DFT results

Sr$_{3}$Ra$_{3}$S$_{5}$O in Cm was studied in PET-MAD-S 1.6+D3(BJ) (machine-learned potential), where its modulus of rigidity (Hill average) equals 25.69 GPa, its VRH Young's modulus equals 63.28 GPa, its highest zone-center phonon frequency of the computed cell equals 274.6 cm-1, its E$_{mix}$ (ref. RaSrS$_{2}$ and RaSrO$_{2}$, both R$\bar{3}$m) equals 52.04 meV/atom, its VRH Poisson's ratio equals 0.231 and its speed of sound (longitudinal, polycrystalline) equals 3.732 km s⁻¹.

Within r2SCAN, InYTe$_{2}$ in Amm2 is found to have a modulus of rigidity (Hill average) of 31.44 GPa, a VRH Young's modulus of 77.96 GPa, a VRH Poisson's ratio of 0.240, a speed of sound (longitudinal, polycrystalline) of 3.746 km s⁻¹, a polycrystalline transverse sound velocity of 2.192 km s⁻¹ and a θ$_{D}$ from elastic constants of 235.2 K.

Within PET-OMat-S (machine-learned potential), Pd$_{2}$Sc in Fddd is found to have a modulus of rigidity (Hill average) of 21.47 GPa, a VRH Young's modulus of 60.99 GPa, a VRH Poisson's ratio of 0.420, a speed of sound (longitudinal, polycrystalline) of 4.306 km s⁻¹, a polycrystalline transverse sound velocity of 1.597 km s⁻¹ and a θ$_{D}$ from elastic constants of 210.1 K.

Within MACE-MPA-0 (machine-learned potential), GaPbO3 in P-31m is found to have a modulus of rigidity (Hill average) of 16.33 GPa, a VRH Young's modulus of 41.18 GPa, an elastic constant C$_{11}$ of 128.2 GPa, an elastic constant C$_{12}$ of 45.65 GPa, an elastic constant C$_{13}$ of 4.83 GPa and an elastic constant C$_{33}$ of 16.24 GPa.

SnGe$_{2}$S$_{6}$ in C2/c was studied in MACE-MPA-0+D3(BJ) (machine-learned potential), where its modulus of rigidity (Hill average) equals 14.73 GPa, its VRH Young's modulus equals 36.47 GPa, its VRH Poisson's ratio equals 0.238, its speed of sound (longitudinal, polycrystalline) equals 3.492 km s⁻¹, its polycrystalline transverse sound velocity equals 2.048 km s⁻¹ and its θ$_{D}$ from elastic constants equals 234.4 K.

Within rVV10, ordered InSe$_{0.5}$S$_{2.5}$ in P1 is found to have a modulus of rigidity (Hill average) of 9.45 GPa, a VRH Young's modulus of 24.79 GPa, a highest zone-center phonon frequency of the computed cell of 435.3 cm-1, an E$_{mix}$ (ref. InSe$_{3}$ and InS$_{3}$, both P1) of -4.037 meV/atom and a VRH Poisson's ratio of 0.312.

Within PET-MAD-S 1.6 (machine-learned potential), TiAu$_{3}$NaS$_{4}$ in P$\bar{4}$3m is found to have a modulus of rigidity (Hill average) of 18.53 GPa, a VRH Young's modulus of 49.93 GPa, an elastic constant C$_{11}$ of 93.89 GPa, an elastic constant C$_{12}$ of 34.99 GPa, an elastic constant C$_{44}$ of 13.46 GPa and a VRH Poisson's ratio of 0.348.

Within PET-OMAD-S (machine-learned potential), Sn$_{2}$Mg$_{2}$Sr in I4/mmm is found to have a modulus of rigidity (Hill average) of 19.87 GPa, a VRH Young's modulus of 50.94 GPa, an elastic constant C$_{11}$ of 68.07 GPa, an elastic constant C$_{12}$ of 18.15 GPa, an elastic constant C$_{13}$ of 26.94 GPa and an elastic constant C$_{33}$ of 71.47 GPa.

AlNO$_{4}$ in I$\bar{4}$ was studied in PBEsol, where its modulus of rigidity (Hill average) equals 27.13 GPa, its VRH Young's modulus equals 69.14 GPa, its elastic constant C$_{11}$ equals 100.4 GPa, its elastic constant C$_{12}$ equals 10.80 GPa and its elastic constant C$_{13}$ equals 42.96 GPa.

Rb$_{3}$KCl$_{4}$F$_{4}$ in Amm2 was studied in SevenNet-l3i5 (machine-learned potential), where its modulus of rigidity (Hill average) equals 6.61 GPa, its VRH Young's modulus equals 17.53 GPa, its highest zone-center phonon frequency of the computed cell equals 398.1 cm-1, its E$_{mix}$ (ref. RbClF and KClF, both I4/mmm) equals 2.683 meV/atom, its VRH Poisson's ratio equals 0.325 and its speed of sound (longitudinal, polycrystalline) equals 3.035 km s⁻¹.

Within PET-OMat-S (machine-learned potential), GaHf$_{2}$P in Cmcm is found to have a modulus of rigidity (Hill average) of 66.34 GPa, a VRH Young's modulus of 170.1 GPa, a VRH Poisson's ratio of 0.282, a speed of sound (longitudinal, polycrystalline) of 4.596 km s⁻¹, a polycrystalline transverse sound velocity of 2.534 km s⁻¹ and a θ$_{D}$ from elastic constants of 318.5 K.

AlRhZrMg in F$\bar{4}$3m was studied in PET-OMat-S (machine-learned potential), where its modulus of rigidity (Hill average) equals 54.95 GPa, its VRH Young's modulus equals 143.3 GPa, its elastic constant C$_{11}$ equals 161.2 GPa, its elastic constant C$_{12}$ equals 101.8 GPa, its elastic constant C$_{44}$ equals 82.85 GPa and its VRH Poisson's ratio equals 0.304.